The (11-2) surface of Y2MgZrO6 [P21/c] (against: GaAs) was studied in band alignment (HSE06, as a correction to r²SCAN) (remark: about 0.5 eV less on a face of like energy), where its valence-band discontinuity ΔE<sub>v</sub> seen by holes from GaAs (HSE06 hybrid functional) equals 2.49 eV.

The (11-20) surface of YAlO<sub>3</sub> [R-3c, no. 167] (against: GaAs) was studied in band alignment (HSE06, as a correction to r²SCAN) (remark: about 0.8 eV less on a face of like energy), where its valence-band discontinuity ΔE<sub>v</sub> seen by holes from GaAs (HSE06 hybrid functional) equals 2.40 eV and its limiting energy barrier from GaAs at the lowest-energy facet with the HSE06 hybrid functional equals 2.40 eV.

The (010) surface of CaLa<sub>2</sub>ZrO<sub>6</sub> [P2<sub>1</sub>/c, no. 14] (against: GaAs) was studied in band alignment (HSE06, as a correction to r²SCAN) (remark: about 0.3 eV less on a face of like energy), where its valence-band discontinuity ΔE<sub>v</sub> seen by holes from GaAs (HSE06 hybrid functional) equals 1.36 eV and its limiting energy barrier from GaAs at the lowest-energy facet with the HSE06 hybrid functional equals 1.36 eV.

The (10-1) surface of Sc<sub>2</sub>HfO<sub>5</sub> [C2/c, no. 15] (against: GaAs) was studied in band alignment (HSE06, as a correction to r²SCAN) (remark: about 0.6 eV less on a face of like energy), where its valence-band discontinuity ΔE<sub>v</sub> seen by holes from GaAs (HSE06 hybrid functional) equals 2.70 eV.